First-principles data

SrCrHO2 [Ama2] by DFT-r2SCAN -> density ρ 4.90 g/cm³, decomposition energy ΔE_d (compound minus competing phases) 23 meV/atom, cohesive energy of the solid 4.77 eV atom⁻¹
In1 Na1 Sn1 [#151] by DFT-r2SCAN -> density ρ 5.02 g/cm³, decomposition energy ΔE_d (compound minus competing phases) 21 meV/atom, cohesive energy of the solid 2.45 eV atom⁻¹, total density of states (TDOS) at E_F 0.10 per eV per atom
Cu1 Li2 [#72] by r2SCAN+rVV10 -> density ρ 2.61 g/cm³, cohesive energy of the solid 2.42 eV atom⁻¹, total density of states (TDOS) at E_F 0.375 per eV per atom
CsYS2 [P63/mmc] by r2SCAN+rVV10 -> density ρ 4.15 g/cm³, cohesive energy of the solid 5.00 eV atom⁻¹
Eu1 F3 Li1 [#167] by r2SCAN+rVV10 -> density ρ 6.41 g/cm³, decomposition energy ΔE_d (compound minus competing phases) 18 meV/atom, cohesive energy of the solid 5.08 eV atom⁻¹
Ir2 La2 Y1 [#127] by DFT-r2SCAN -> density ρ 9.91 g/cm³, decomposition energy ΔE_d (compound minus competing phases) 93 meV/atom, cohesive energy of the solid 5.93 eV atom⁻¹, total density of states (TDOS) at E_F 0.91 per eV per atom
Ni1 O6 Po1 Sr2 [#14] by r2SCAN+U -> density ρ 6.77 g/cm³, decomposition energy ΔE_d (compound minus competing phases) -13 meV/atom
Cu1 S3 Ta1 [#62], spin-restricted by DFT-r2SCAN -> density ρ 5.68 g/cm³, cohesive energy of the solid 5.06 eV atom⁻¹
wurtzite MgS [P63mc] by DFT-r2SCAN -> density ρ 2.06 g/cm³, decomposition energy ΔE_d (compound minus competing phases) 23 meV/atom, cohesive energy of the solid 3.99 eV atom⁻¹ [experiment: MgS (Fm-3m): cohesive energy 739 kJ/mol (heats of formation); MgS (cubic, Fm-3m): density 2.68 g/cm³ (298 K)]
Nd2LuO4Br [P4/nbm] by DFT-PBE -> density ρ 6.70 g/cm³, decomposition energy ΔE_d (compound minus competing phases) 166 meV/atom
Al2 B2 Na2 O7 [#149] by r2SCAN+U -> density ρ 2.52 g/cm³, decomposition energy ΔE_d (compound minus competing phases) 6 meV/atom [experiment: Al2 B2 Na2 O7 (trigonal, P-31c): density 2.532 g/cm³ (powder, calculated from X-ray cell, X-ray Rietveld refinement)]
Cs3PdPb5Te [P21/m], no spin by r2SCAN+rVV10 -> density ρ 6.77 g/cm³, cohesive energy of the solid 3.00 eV atom⁻¹, total density of states (TDOS) at E_F 0.20 per eV per atom
Rh2Pt [P63/mcm] by DFT-PBEsol -> density ρ 15.81 g/cm³, total density of states (TDOS) at E_F 1.59 per eV per atom
KFeS₂ (potassium dithioferrate) [#15] by r2SCAN+rVV10 -> density ρ 2.74 g/cm³, decomposition energy ΔE_d (compound minus competing phases) -46 meV/atom, cohesive energy of the solid 4.03 eV atom⁻¹ [experiment: density 2.563 g/cm³]
Br6 Cd1 Rb2 Tc1 [#225] by DFT-r2SCAN -> density ρ 4.28 g/cm³, decomposition energy ΔE_d (compound minus competing phases) 146 meV/atom, cohesive energy of the solid 2.86 eV atom⁻¹
Ni2 Rh1 V1 [#139] by DFT-r2SCAN -> density ρ 9.53 g/cm³, decomposition energy ΔE_d (compound minus competing phases) 44 meV/atom, cohesive energy of the solid 5.10 eV atom⁻¹, total density of states (TDOS) at E_F 1.18 per eV per atom
VFeP [Pnma] by DFT-r2SCAN -> density ρ 6.77 g/cm³, decomposition energy ΔE_d (compound minus competing phases) -77 meV/atom, cohesive energy of the solid 4.95 eV atom⁻¹, total density of states (TDOS) at E_F 0.23 per eV per atom
Na1 Sc1 Sn1 [#62] by DFT-PBE -> density ρ 3.71 g/cm³, decomposition energy ΔE_d (compound minus competing phases) 149 meV/atom, cohesive energy of the solid 3.10 eV atom⁻¹
BaFeSi4O10 [P21212] by r2SCAN+U -> density ρ 3.41 g/cm³, decomposition energy ΔE_d (compound minus competing phases) -1 meV/atom [experiment: BaFeSi4O10 (gillespite, P4/ncc): density 3.402 g/cm³]
Ag2 Br6 Ge1 [#148] by r2SCAN+rVV10 -> density ρ 5.34 g/cm³, decomposition energy ΔE_d (compound minus competing phases) 88 meV/atom, cohesive energy of the solid 2.60 eV atom⁻¹
Lu2HgF6 [Fm-3m] by DFT-r2SCAN -> density ρ 6.83 g/cm³, cohesive energy of the solid 5.35 eV atom⁻¹
Na2CuAs [Cmcm] by DFT-r2SCAN -> density ρ 3.70 g/cm³, decomposition energy ΔE_d (compound minus competing phases) -30 meV/atom, cohesive energy of the solid 2.70 eV atom⁻¹
CoSbS3 [Pnma] by r2SCAN+rVV10 -> density ρ 5.00 g/cm³, decomposition energy ΔE_d (compound minus competing phases) 27 meV/atom, cohesive energy of the solid 3.81 eV atom⁻¹
Co7O12 [R-3] by r2SCAN+rVV10 -> density ρ 6.14 g/cm³, cohesive energy of the solid 4.87 eV atom⁻¹
NaY(CO₃)₂ (sodium yttrium carbonate) [#176] by DFT-r2SCAN -> density ρ 3.20 g/cm³, decomposition energy ΔE_d (compound minus competing phases) 28 meV/atom, cohesive energy of the solid 6.00 eV atom⁻¹
Fe2 Na1 O3 [#3] by r2SCAN+U -> density ρ 4.78 g/cm³, decomposition energy ΔE_d (compound minus competing phases) 31 meV/atom
C2 N6 Ra3 [#12] by DFT-r2SCAN -> density ρ 5.68 g/cm³, decomposition energy ΔE_d (compound minus competing phases) 0 meV/atom, cohesive energy of the solid 5.16 eV atom⁻¹
Ni7 Sb4 V4 [#111] by DFT-r2SCAN -> density ρ 8.47 g/cm³, decomposition energy ΔE_d (compound minus competing phases) 151 meV/atom, cohesive energy of the solid 4.19 eV atom⁻¹, total density of states (TDOS) at E_F 0.57 per eV per atom
B6 Ta1 Ti2 [#191] by DFT-PBE -> density ρ 7.19 g/cm³, decomposition energy ΔE_d (compound minus competing phases) -1 meV/atom, cohesive energy of the solid 7.19 eV atom⁻¹, total density of states (TDOS) at E_F 0.23 per eV per atom
Li7 N3 Ni2 [#191] by DFT-r2SCAN -> density ρ 2.67 g/cm³, cohesive energy of the solid 3.31 eV atom⁻¹
Rb2WCl6 [I4/mmm] by r2SCAN+rVV10 -> density ρ 3.88 g/cm³, decomposition energy ΔE_d (compound minus competing phases) -57 meV/atom, cohesive energy of the solid 3.72 eV atom⁻¹
C1 Cl1 Y1 [#12] by r2SCAN+rVV10 -> density ρ 3.84 g/cm³, decomposition energy ΔE_d (compound minus competing phases) 16 meV/atom, cohesive energy of the solid 6.00 eV atom⁻¹, total density of states (TDOS) at E_F 0.24 per eV per atom